First-principles data

a-InGaZnO (In:Ga:Zn = 1:1:2), O atom (neighbours Ga at 1.80 Å (which has 3 O), Zn at 1.94 Å (4 O), Zn at 1.96 Å (4 O); 3.21 Å from the defect) at an O vacancy (charge +1; the missing O was bonded to 1 In, 1 Ga and 2 Zn; nearest metals Zn at 1.8 Å, Ga at 1.9 Å, In at 2.2 Å, Zn at 2.4 Å and In at 3.4 Å) by LAK on r²SCAN geometries (remark: not checked against measurements; a learned potential made the glass; it may ionize in a larger cell; this form is never the stable one in HSE06) → isotropic ¹⁷O hyperfine constant a_iso -30.1 MHz, ¹⁷O hyperfine tensor eigenvalue closest to zero -17.0 MHz, intermediate-magnitude ¹⁷O A-tensor principal component -17.4 MHz, ¹⁷O hyperfine principal value (largest in magnitude) -55.8 MHz
amorphous Ga-Zn oxide (Ga:Zn = 1:1), O atom (neighbours Ga at 1.87 Å (which has 4 O), Zn at 1.99 Å (3 O), Ga at 2.10 Å (5 O), Zn at 2.18 Å (4 O); 3.2 Å from the defect) at an O vacancy (charge +1; the missing O was bonded to 1 Ga and 3 Zn; nearest metals Zn at 1.9 Å, Zn at 2.0 Å, Zn at 2.1 Å, Ga at 2.1 Å and Ga at 3.2 Å) by HSE06 on r²SCAN geometries (remark: not checked against measurements; a learned potential made the glass; this form is never the stable one in HSE06) → isotropic ¹⁷O hyperfine constant a_iso -46.0 MHz, ¹⁷O hyperfine tensor eigenvalue closest to zero -38.4 MHz, intermediate-magnitude ¹⁷O A-tensor principal component -38.7 MHz, ¹⁷O hyperfine principal value (largest in magnitude) -60.9 MHz
non-crystalline In-Ga oxide of metal composition In:Ga = 1:5, O atom (neighbours Ga at 1.91 Å (which has 4 O), Ga at 1.92 Å (4 O), In at 2.12 Å (5 O); 1.93 Å from the defect) at an O vacancy (charge +1; the missing O was bonded to 1 In and 2 Ga; nearest metals Ga at 1.6 Å, Ga at 1.7 Å, In at 2.6 Å, Ga at 3.3 Å and In at 3.7 Å) by LAK on r²SCAN geometries (remark: not checked against measurements; a learned potential made the glass; this form is never the stable one in HSE06) → isotropic ¹⁷O hyperfine constant a_iso -81.6 MHz, ¹⁷O hyperfine tensor eigenvalue closest to zero -72.4 MHz, intermediate-magnitude ¹⁷O A-tensor principal component -72.5 MHz, ¹⁷O hyperfine principal value (largest in magnitude) -100 MHz
a-InGaZnO (In:Ga:Zn = 2:1:1), O atom (neighbours In at 2.11 Å (which has 4 O), In at 2.16 Å (5 O), In at 2.25 Å (6 O), In at 2.33 Å (6 O); 2.88 Å from the defect) at interstitial H (charge 0; as H on metal; nearest metals In at 1.9 Å, Ga at 2.5 Å, In at 3.0 Å, Zn at 3.2 Å and In at 3.3 Å) by LAK on r²SCAN geometries (remark: a learned potential made the glass; the structure isn't a minimum in HSE06; this form is never the stable one in HSE06) → isotropic ¹⁷O hyperfine constant a_iso -11.2 MHz, ¹⁷O hyperfine tensor eigenvalue closest to zero 2.3 MHz, intermediate-magnitude ¹⁷O A-tensor principal component 2.7 MHz, ¹⁷O hyperfine principal value (largest in magnitude) -38.6 MHz
amorphous In-Ga-Zn oxide (In:Ga:Zn = 1:1:4), O atom (neighbours Zn at 1.93 Å (which has 4 O), Zn at 1.93 Å (4 O), Zn at 1.94 Å (3 O); 2.42 Å from the defect) at interstitial H (charge 0; as H on metal; nearest metals Zn at 1.8 Å, Zn at 1.8 Å, Ga at 3.1 Å, In at 3.1 Å and Zn at 3.2 Å) by r2SCAN (remark: a learned potential made the glass; the structure isn't a minimum in HSE06; this form is never the stable one in HSE06) → isotropic ¹⁷O hyperfine constant a_iso -38.7 MHz, ¹⁷O hyperfine tensor eigenvalue closest to zero -11.6 MHz, intermediate-magnitude ¹⁷O A-tensor principal component -11.8 MHz, ¹⁷O hyperfine principal value (largest in magnitude) -92.7 MHz
non-crystalline Ga-Zn oxide of metal composition Ga:Zn = 2:1, O atom (neighbours Ga at 1.83 Å (which has 3 O), Zn at 2.10 Å (4 O), Ga at 2.11 Å (5 O), Zn at 2.11 Å (4 O); 3.21 Å from the defect) at an O vacancy (charge +1; the missing O was bonded to 3 Ga; nearest metals Ga at 1.5 Å, Ga at 2.0 Å, Ga at 2.9 Å, Zn at 3.4 Å and Ga at 3.5 Å) by HSE06 on r²SCAN geometries (remark: not checked against measurements; a learned potential made the glass; this form is never the stable one in HSE06) → isotropic ¹⁷O hyperfine constant a_iso -34.9 MHz, ¹⁷O hyperfine tensor eigenvalue closest to zero -15.8 MHz, intermediate-magnitude ¹⁷O A-tensor principal component -15.8 MHz, ¹⁷O hyperfine principal value (largest in magnitude) -73.1 MHz
a-Ga2O3, O atom (neighbours Ga at 1.86 Å (which has 4 O), Ga at 1.92 Å (4 O), Ga at 1.99 Å (5 O); 2.9 Å from the defect) at an O vacancy (charge +1; the missing O was bonded to 3 Ga; nearest metals Ga at 1.7 Å, Ga at 2.0 Å, Ga at 2.3 Å, Ga at 3.3 Å and Ga at 3.3 Å) by LAK on r²SCAN geometries (remark: not checked against measurements; a learned potential made the glass; this form is never the stable one in HSE06) → isotropic ¹⁷O hyperfine constant a_iso -66.8 MHz, ¹⁷O hyperfine tensor eigenvalue closest to zero -57.2 MHz, intermediate-magnitude ¹⁷O A-tensor principal component -57.5 MHz, ¹⁷O hyperfine principal value (largest in magnitude) -85.7 MHz
a-InGaZnO4 (cooling rate 270 K/ps), O atom (neighbours Ga at 1.85 Å (which has 4 O), Ga at 1.87 Å (4 O), In at 2.25 Å (3 O); 2.93 Å from the defect) at an O vacancy holding one H (charge 0; as H on metal; the missing O was bonded to 2 In and 1 Zn; nearest metals In at 1.8 Å, In at 2.0 Å, In at 2.6 Å, Ga at 3.2 Å and Ga at 3.3 Å) by HSE06 on r²SCAN geometries (remark: not checked against measurements; a learned potential made the glass; this form is never the stable one in HSE06) → isotropic ¹⁷O hyperfine constant a_iso -72.9 MHz, ¹⁷O hyperfine tensor eigenvalue closest to zero -62.1 MHz, intermediate-magnitude ¹⁷O A-tensor principal component -62.2 MHz, ¹⁷O hyperfine principal value (largest in magnitude) -94.4 MHz
a-InGaZnO (In:Ga:Zn = 1:3:2), O atom (neighbours Ga at 1.84 Å (which has 4 O), Ga at 1.88 Å (3 O), Zn at 2.03 Å (4 O), Zn at 2.37 Å (5 O); 2.85 Å from the defect) at an O vacancy (charge +1; the missing O was bonded to 1 In, 1 Ga and 2 Zn; nearest metals Ga at 1.6 Å, Zn at 1.8 Å, In at 2.6 Å, Zn at 2.8 Å and Ga at 3.4 Å) by HSE06 on r²SCAN geometries (remark: not checked against measurements; a learned potential made the glass; this form is never the stable one in HSE06) → isotropic ¹⁷O hyperfine constant a_iso -53.1 MHz, ¹⁷O hyperfine tensor eigenvalue closest to zero -41.8 MHz, intermediate-magnitude ¹⁷O A-tensor principal component -42.5 MHz, ¹⁷O hyperfine principal value (largest in magnitude) -74.8 MHz
amorphous Ga-Zn oxide (Ga:Zn = 5:1), O atom (neighbours Ga at 1.87 Å (which has 4 O), Ga at 1.88 Å (4 O), Ga at 1.89 Å (4 O); 2.96 Å from the defect) at an O vacancy holding one H (charge 0; as H on metal; the missing O was bonded to 2 Ga and 1 Zn; nearest metals Ga at 1.8 Å, Zn at 2.0 Å, Ga at 2.2 Å, Ga at 2.6 Å and Ga at 2.8 Å) by r2SCAN (remark: not checked against measurements; a learned potential made the glass; this form is never the stable one in HSE06) → isotropic ¹⁷O hyperfine constant a_iso -97.0 MHz, ¹⁷O hyperfine tensor eigenvalue closest to zero -90.0 MHz, intermediate-magnitude ¹⁷O A-tensor principal component -90.0 MHz, ¹⁷O hyperfine principal value (largest in magnitude) -111 MHz
non-crystalline In-Ga oxide of metal composition In:Ga = 1:2, O atom (neighbours Ga at 1.86 Å (which has 3 O), Ga at 1.89 Å (4 O), Ga at 2.00 Å (4 O); 2.86 Å from the defect) at an O vacancy (charge +1; the missing O was bonded to 1 In and 2 Ga; nearest metals Ga at 1.5 Å, Ga at 2.1 Å, In at 2.2 Å, Ga at 3.4 Å and Ga at 3.4 Å) by LAK on r²SCAN geometries (remark: not checked against measurements; a learned potential made the glass; this form is never the stable one in HSE06) → isotropic ¹⁷O hyperfine constant a_iso -38.1 MHz, ¹⁷O hyperfine tensor eigenvalue closest to zero -22.9 MHz, intermediate-magnitude ¹⁷O A-tensor principal component -23.7 MHz, ¹⁷O hyperfine principal value (largest in magnitude) -67.8 MHz
amorphous Ga-Zn oxide (Ga:Zn = 1:2), O atom (neighbours Zn at 1.93 Å (which has 3 O), Zn at 1.93 Å (4 O), Zn at 1.99 Å (4 O), Zn at 2.27 Å (4 O); 2.51 Å from the defect) at interstitial H (charge 0; as H on metal; nearest metals Zn at 1.7 Å, Zn at 1.9 Å, Ga at 2.9 Å, Zn at 3.6 Å and Ga at 3.7 Å) by LAK on r²SCAN geometries (remark: a learned potential made the glass; the structure isn't a minimum in HSE06; this form is never the stable one in HSE06) → isotropic ¹⁷O hyperfine constant a_iso -35.5 MHz, ¹⁷O hyperfine tensor eigenvalue closest to zero -14.9 MHz, intermediate-magnitude ¹⁷O A-tensor principal component -15.6 MHz, ¹⁷O hyperfine principal value (largest in magnitude) -76.0 MHz
non-crystalline In-Zn oxide of metal composition In:Zn = 5:1, O atom (neighbours In at 2.12 Å (which has 4 O), In at 2.23 Å (4 O), In at 2.25 Å (6 O), In at 2.33 Å (6 O); 2.53 Å from the defect) at an O vacancy (charge +1; the missing O was bonded to 3 In and 1 Zn; nearest metals In at 1.7 Å, Zn at 2.4 Å, In at 2.7 Å, In at 2.9 Å and In at 2.9 Å) by r2SCAN (remark: not checked against measurements; a learned potential made the glass; it may ionize in a larger cell; this form is never the stable one in HSE06) → isotropic ¹⁷O hyperfine constant a_iso -63.5 MHz, ¹⁷O hyperfine tensor eigenvalue closest to zero -54.9 MHz, intermediate-magnitude ¹⁷O A-tensor principal component -55.3 MHz, ¹⁷O hyperfine principal value (largest in magnitude) -80.3 MHz
amorphous In-Zn oxide (In:Zn = 2:1), O atom (neighbours In at 2.10 Å (which has 6 O), In at 2.10 Å (6 O), Zn at 2.14 Å (5 O), In at 2.18 Å (4 O); 2.84 Å from the defect) at an O vacancy holding one H (charge 0; as H on metal; the missing O was bonded to 2 In and 1 Zn; nearest metals In at 2.0 Å, In at 2.0 Å, Zn at 3.0 Å, Zn at 3.3 Å and In at 3.7 Å) by HSE06 on r²SCAN geometries (remark: not checked against measurements; a learned potential made the glass; it may ionize in a larger cell; this form is never the stable one in HSE06) → isotropic ¹⁷O hyperfine constant a_iso -77.0 MHz, ¹⁷O hyperfine tensor eigenvalue closest to zero -64.0 MHz, intermediate-magnitude ¹⁷O A-tensor principal component -64.0 MHz, ¹⁷O hyperfine principal value (largest in magnitude) -103 MHz
a-InGaZnO (In:Ga:Zn = 1:3:6), O atom (neighbours Ga at 1.82 Å (which has 3 O), Ga at 1.85 Å (4 O), In at 2.28 Å (5 O); 3.26 Å from the defect) at an O vacancy (charge +1; the missing O was bonded to 1 Ga and 3 Zn; nearest metals Ga at 1.8 Å, Zn at 1.9 Å, Zn at 2.3 Å, Zn at 2.7 Å and Zn at 3.0 Å) by r2SCAN (remark: not checked against measurements; a learned potential made the glass; this form is never the stable one in HSE06) → isotropic ¹⁷O hyperfine constant a_iso -23.5 MHz, ¹⁷O hyperfine tensor eigenvalue closest to zero -14.8 MHz, intermediate-magnitude ¹⁷O A-tensor principal component -15.1 MHz, ¹⁷O hyperfine principal value (largest in magnitude) -40.7 MHz
non-crystalline In-Zn oxide of metal composition In:Zn = 1:2, O atom (neighbours Zn at 1.91 Å (which has 4 O), Zn at 2.00 Å (4 O), In at 2.21 Å (6 O), In at 2.48 Å (7 O); 2.75 Å from the defect) with the most spin in its sphere at interstitial H (charge 0; as H on metal; nearest metals Zn at 1.7 Å, Zn at 1.8 Å, Zn at 2.9 Å, In at 3.1 Å and Zn at 3.2 Å) by LAK on r²SCAN geometries (remark: a learned potential made the glass; this form is never the stable one in HSE06) → isotropic ¹⁷O hyperfine constant a_iso -40.4 MHz, ¹⁷O hyperfine tensor eigenvalue closest to zero -10.7 MHz, intermediate-magnitude ¹⁷O A-tensor principal component -11.3 MHz, ¹⁷O hyperfine principal value (largest in magnitude) -99.4 MHz
non-crystalline In-Ga oxide of metal composition In:Ga = 1:1, O atom (neighbours Ga at 1.84 Å (which has 4 O), Ga at 1.90 Å (5 O), In at 2.19 Å (4 O); 3.21 Å from the defect) at an O vacancy holding one H (charge 0; as H on metal; the missing O was bonded to 3 In; nearest metals In at 1.9 Å, In at 2.1 Å, Ga at 3.2 Å, In at 3.3 Å and In at 3.5 Å) by r2SCAN (remark: not checked against measurements; a learned potential made the glass; it may ionize in a larger cell; this form is never the stable one in HSE06) → isotropic ¹⁷O hyperfine constant a_iso -103 MHz, ¹⁷O hyperfine tensor eigenvalue closest to zero -90.0 MHz, intermediate-magnitude ¹⁷O A-tensor principal component -90.0 MHz, ¹⁷O hyperfine principal value (largest in magnitude) -128 MHz
amorphous In-Ga-Zn oxide (In:Ga:Zn = 3:1:1), O atom (neighbours Ga at 1.90 Å (which has 4 O), In at 2.27 Å (6 O), In at 2.37 Å (4 O), In at 2.40 Å (5 O); 3.03 Å from the defect) at an O vacancy (charge +1; the missing O was bonded to 3 In and 1 Ga; nearest metals In at 1.9 Å, Ga at 2.0 Å, In at 2.7 Å, In at 2.7 Å and In at 3.6 Å) by HSE06 on r²SCAN geometries (remark: not checked against measurements; a learned potential made the glass; this form is never the stable one in HSE06) → isotropic ¹⁷O hyperfine constant a_iso -57.1 MHz, ¹⁷O hyperfine tensor eigenvalue closest to zero -45.6 MHz, intermediate-magnitude ¹⁷O A-tensor principal component -45.8 MHz, ¹⁷O hyperfine principal value (largest in magnitude) -79.8 MHz
non-crystalline In-Zn oxide of metal composition In:Zn = 1:3, O atom (neighbours Zn at 2.01 Å (which has 4 O), Zn at 2.03 Å (4 O), Zn at 2.06 Å (5 O), In at 2.24 Å (4 O), Zn at 2.29 Å (5 O); 3.38 Å from the defect) at an O vacancy (charge +1; the missing O was bonded to 2 In and 2 Zn; nearest metals In at 1.8 Å, Zn at 2.3 Å, In at 2.6 Å, Zn at 3.2 Å and Zn at 3.3 Å) by r2SCAN (remark: not checked against measurements; a learned potential made the glass; it may ionize in a larger cell; this form is never the stable one in HSE06) → isotropic ¹⁷O hyperfine constant a_iso -37.5 MHz, ¹⁷O hyperfine tensor eigenvalue closest to zero -30.5 MHz, intermediate-magnitude ¹⁷O A-tensor principal component -30.7 MHz, ¹⁷O hyperfine principal value (largest in magnitude) -51.2 MHz
a-InGaZnO (In:Ga:Zn = 3:1:2), O atom (neighbours Ga at 1.82 Å (which has 4 O), Zn at 2.02 Å (4 O), In at 2.12 Å (5 O); 2.85 Å from the defect) at an O vacancy (charge +1; the missing O was bonded to 1 In, 1 Ga and 2 Zn; nearest metals Zn at 2.1 Å, Zn at 2.1 Å, In at 2.5 Å, Ga at 2.9 Å and Ga at 3.2 Å) by HSE06 on r²SCAN geometries (remark: not checked against measurements; a learned potential made the glass; it may ionize in a larger cell; this form is never the stable one in HSE06) → isotropic ¹⁷O hyperfine constant a_iso -41.5 MHz, ¹⁷O hyperfine tensor eigenvalue closest to zero -37.6 MHz, intermediate-magnitude ¹⁷O A-tensor principal component -37.9 MHz, ¹⁷O hyperfine principal value (largest in magnitude) -49.1 MHz
a-InGaZnO (In:Ga:Zn = 4:2:3), O atom (neighbours Zn at 1.97 Å (which has 4 O), Zn at 1.99 Å (4 O), In at 2.16 Å (6 O), In at 2.24 Å (6 O); H at 2.16 Å; 2.16 Å from the defect) at interstitial H (charge 0; as H on metal; nearest metals Zn at 1.8 Å, Ga at 2.6 Å, Zn at 2.8 Å, In at 2.8 Å and In at 3.1 Å) by LAK on r²SCAN geometries (remark: a learned potential made the glass; the structure isn't a minimum in HSE06; this form is never the stable one in HSE06) → isotropic ¹⁷O hyperfine constant a_iso -77.0 MHz, ¹⁷O hyperfine tensor eigenvalue closest to zero -51.0 MHz, intermediate-magnitude ¹⁷O A-tensor principal component -51.0 MHz, ¹⁷O hyperfine principal value (largest in magnitude) -128 MHz
a-InGaZnO (In:Ga:Zn = 1:2:1), O atom (neighbours Zn at 1.95 Å (which has 4 O), Zn at 1.97 Å (5 O), In at 2.11 Å (5 O), Zn at 2.13 Å (4 O); 2.52 Å from the defect) at interstitial H (charge 0; as unbonded H; nearest metals Zn at 2.3 Å, Ga at 2.5 Å, Zn at 2.7 Å, Ga at 2.7 Å and In at 2.7 Å) by LAK on r²SCAN geometries (remark: a learned potential made the glass; this form is never the stable one in HSE06) → isotropic ¹⁷O hyperfine constant a_iso -16.4 MHz, ¹⁷O hyperfine tensor eigenvalue closest to zero -8.4 MHz, intermediate-magnitude ¹⁷O A-tensor principal component -8.7 MHz, ¹⁷O hyperfine principal value (largest in magnitude) -32.1 MHz
a-InGaZnO (In:Ga:Zn = 5:1:6), O atom (neighbours Zn at 2.03 Å (which has 4 O), In at 2.12 Å (6 O), Zn at 2.16 Å (5 O), In at 2.20 Å (5 O); H at 2.27 Å; 2.27 Å from the defect) at interstitial H (charge 0; as H on metal; nearest metals Zn at 1.8 Å, Zn at 1.9 Å, In at 2.1 Å, Zn at 2.1 Å and In at 3.2 Å) by r2SCAN (remark: a learned potential made the glass; the structure isn't a minimum in HSE06; this form is never the stable one in HSE06) → isotropic ¹⁷O hyperfine constant a_iso -30.4 MHz, ¹⁷O hyperfine tensor eigenvalue closest to zero -9.6 MHz, intermediate-magnitude ¹⁷O A-tensor principal component -9.9 MHz, ¹⁷O hyperfine principal value (largest in magnitude) -71.8 MHz
a-InGaZnO (In:Ga:Zn = 4:1:1), O atom (neighbours Zn at 1.91 Å (which has 4 O), In at 2.17 Å (6 O), In at 2.21 Å (6 O), In at 2.23 Å (6 O); 2.35 Å from the defect) at interstitial H (charge 0; as H on metal; nearest metals Zn at 2.0 Å, In at 2.2 Å, Zn at 2.6 Å, In at 2.8 Å and In at 3.1 Å) by r2SCAN (remark: a learned potential made the glass; the structure isn't a minimum in HSE06; this form is never the stable one in HSE06) → isotropic ¹⁷O hyperfine constant a_iso -27.6 MHz, ¹⁷O hyperfine tensor eigenvalue closest to zero -14.7 MHz, intermediate-magnitude ¹⁷O A-tensor principal component -14.9 MHz, ¹⁷O hyperfine principal value (largest in magnitude) -53.1 MHz